Simulation summary

At the optB86b-vdW level, TiCrN<sub>2</sub> in P4/mmm, #123 ((110)-plane biaxial strain: +1.2%) shows an average DOS within approximately ±0.2 eV of the Fermi level of 0.376 states/eV per atom, a ⟨v<sub>F</sub>⟩ of 5.082 10⁵ m/s, a spin polarization P close to the Fermi level of -6.27 % and a largest on-site spin moment of 2.332 μB.
At the RPBE level, La<sub>3</sub>Si<sub>2</sub> in P4/mbm, #127 ((110) biaxial strain, ε<sub>∥</sub> = -1.5%, ε<sub>⊥</sub> = 0) shows an average DOS within approximately ±0.2 eV of the Fermi level of 1.081 states/eV per atom.
According to GGA-PBEsol, PbAl<sub>2</sub>SnO<sub>6</sub> in Fm-3m, #225 (same cell size and shape as PbV<sub>2</sub>SnO<sub>6</sub>) has an average DOS within approximately ±0.2 eV of the Fermi level of 0.655 states/eV per atom.
At the GGA-PBEsol level, Fe<sub>2</sub>Pt<sub>3</sub>Pd<sub>3</sub> in P4mm, #99 ((001) biaxial strain, ε<sub>∥</sub> = +2.4%, ε<sub>⊥</sub> = 0) shows an average DOS within approximately ±0.2 eV of the Fermi level of 1.068 states/eV per atom, a spin polarization P close to the Fermi level of -40.36 %, a largest on-site spin moment of 3.275 μB and an average of the two in-plane principal stresses (tension taken as positive) of 10.33 GPa.
According to RPBE, GePb<sub>3</sub>C<sub>6</sub> in Cm, #8 has an average DOS within approximately ±0.2 eV of the Fermi level of 0.281 states/eV per atom.
At the r²SCAN level, cubic Laves phase ZrCo<sub>2</sub> shows an average DOS within approximately ±0.2 eV of the Fermi level of 1.211 states/eV per atom.
According to GGA-PBEsol, SbGa<sub>4</sub>As<sub>5</sub> in Cm, #8 has an average DOS within approximately ±0.2 eV of the Fermi level of 0.115 states/eV per atom.
According to r²SCAN, PbCr<sub>2</sub>SnO<sub>6</sub> in P4mm, #99 has an average DOS within approximately ±0.2 eV of the Fermi level of 0.338 states/eV per atom, a spin polarization P close to the Fermi level of 99.95 % and a largest on-site spin moment of 2.270 μB.
According to r²SCAN, L10 AgAu in P4/mmm, #123 (-1% [100] uniaxial strain) has an average DOS within approximately ±0.2 eV of the Fermi level of 0.272 states/eV per atom, a ⟨v<sub>F</sub>⟩ of 13.02 10⁵ m/s, a strain-induced change in total energy of 0.044 meV/atom and a uniaxial stress σ (positive in tension) of -0.408 GPa.
At the r²SCAN level, AlBNAs in P3m1, #156 shows an average DOS within approximately ±0.2 eV of the Fermi level of 0.098 states/eV per atom.
According to LDA, SrZn2Sb2 in P-3m1 has an average DOS within approximately ±0.2 eV of the Fermi level of 0.045 states/eV per atom.
At the WC level, W<sub>2</sub>MoGe<sub>3</sub>Si<sub>3</sub> in I4mm, #107 ((001) biaxial strain, ε<sub>∥</sub> = +2%, ε<sub>⊥</sub> = 0) (remark: doubtful: the average over energy may be far from the value at the Fermi level itself, and can even change the other way) shows an average DOS within approximately ±0.2 eV of the Fermi level of 0.166 states/eV per atom.